Ru4NiAl5 (space group P4/mmm) by PBEsol+DMFT => maximum long-time d-shell magnetic moment in the paramagnetic phase 0.137 μ_B, largest instantaneous d-electron local moment 1.401 μ_B, quasiparticle mass enhancement 1.194
Zr4PdAg (space group Cmmm, no. 65) by PBEsol+DMFT => maximum long-time d-shell magnetic moment in the paramagnetic phase 0.013 μ_B, largest instantaneous d-electron local moment 0.748 μ_B, quasiparticle mass enhancement 1.003
Hf3Ru2Ni (space group P4/mmm) by DFT (PBEsol) => DOS near EF (about ±0.2 eV) 0.680 states/eV per atom, GH 78.09 GPa, E_VRH 206.4 GPa, elastic stiffness constant C11 327.1 GPa, elastic stiffness constant C12 127.2 GPa, elastic stiffness constant C13 140.4 GPa
TaPt6Sn (space group P4/mmm, no. 123) by HSE06 hybrid DFT => theoretical VBM–CBM gap 0.00 eV
Mg5S3SeTe (space group R3m, no. 160) by r2SCAN meta-GGA => harmonic mean of the directional hole effective masses 0.491 m_e
beryllium selenide (BeSe) (space group P4/nmm, no. 129) by rVV10 => volume per atom 18.9 A^3/atom
wurtzite-stannite ZnAg2SiS4 by r2SCAN meta-GGA => ε(0) 8.5
Al2Ga2GeAs2Se (space group C2, no. 5) by RS-DDH => theoretical VBM–CBM gap 1.68 eV
Zn4SnSiO8 (space group I-4, no. 82) by PBEsol+D3(BJ) (remark: doubtful: it includes the strain energy of another functional's geometry) => formation energy per atom -1.72 eV per atom
Sn3GeRuP4 (space group P1, no. 1) by r2SCAN meta-GGA => harmonic mean of the directional hole effective masses 1.235 m_e, highest phonon frequency at q = 0 for the cell used in the calculation 373.7 cm^-1, mixing energy relative to Ge4RuP4 and Sn4RuP4 in the P1 structure 27.11 meV per atom
In3Al2Ga2SbAs6 (space group Cm) by DFT (PBEsol) => formation energy per atom -0.25 eV per atom
Ag2SiTe3 (space group Imm2) by PET-OMat-S (machine-learned potential) => formation energy per atom -0.07 eV per atom
IrRh3 (space group Cmmm, no. 65) by r2SCAN meta-GGA => intrinsic resistivity at 300 K 5.8 μΩ·cm
VAu (space group P2_1/m, no. 11) by DFT (PBEsol) => bulk modulus 186 GPa
PdNi2Al (space group P4/mmm), at 2.5 GPa by revTPSS => theoretical VBM–CBM gap 0.00 eV
MnNbVO6 (space group P1, no. 1) by HSE06 hybrid DFT (remark: doubtful) => me* 4.35 m_e
ZrTiS6 (space group Pm, no. 6), +3.6% [010]/[001] shear strain by r²SCAN+D3(BJ) => nearest-neighbor distance averaged over all atoms 2.287 angstrom, shortest bond length from Zr to its first coordination sphere 2.565 angstrom, maximum first-shell bond length around zirconium 2.707 angstrom
Be2Si2P3Sb (space group C2, no. 5) by HSE06 hybrid DFT => volume per atom 18.3 A^3/atom
HgZn3S2Se2 (space group Amm2, no. 38) by PET-OMAD-S (machine-learned potential) => volume per atom 22.2 A^3/atom
YAlSn (space group P-6m2), on the lattice of LaAlSn by HSE06 hybrid DFT => DOS near EF (about ±0.2 eV) 0.257 states/eV per atom, mean Fermi velocity ⟨vF⟩ 5.325 10⁵ m/s
Ti3Ru (space group Immm), +1% biaxial strain in the (001) plane by HSE06 hybrid DFT => volume per atom 15.8 A^3/atom
CaGaH5 (space group F-43m) by PBEsol+D3 (remark: without LO-TO splitting) => maximum zone-center phonon frequency (no LO-TO splitting) 1850 cm^-1
MgTiAuZn (space group F-43m) by MS2 => volume per atom 16.3 A^3/atom
LiYSe2 (space group P-3m1) by PET-OMAD-S+D3(BJ) (machine-learned potential) => lowest zone-centre optic mode frequency (negative when imaginary) 128.7 cm^-1
SrSn2Se3 (space group P-3m1, no. 164) by r2SCAN meta-GGA => formation energy per atom -1.02 eV per atom
Ba3SrHf2S8 (space group C2, no. 5) by DFT (PBEsol) => ε(0) 10.2
Au3Pd (space group P6_3/mmc, no. 194) by HSE06 hybrid DFT => DOS near EF (about ±0.2 eV) 0.259 states/eV per atom
Pb2Ge3C (space group Cm, no. 8) by HSE06 hybrid DFT => volume per atom 23.8 A^3/atom
VTa2 (space group P-3m1), on the lattice of VMo2 by optB88-vdW => DOS near EF (about ±0.2 eV) 1.411 states/eV per atom, mean Fermi velocity ⟨vF⟩ 3.421 10⁵ m/s
Mo2Co (space group I4/mcm) by HSE06 hybrid DFT => volume per atom 13.6 A^3/atom
HgN6 (space group C2, no. 5), in the unit cell of ZnN6 by DFT (PBEsol) (remark: without LO-TO splitting) => maximum zone-center phonon frequency (no LO-TO splitting) 2176 cm^-1
Cd4HgSeTe4 (space group R3m) by WC => formation energy per atom -0.27 eV per atom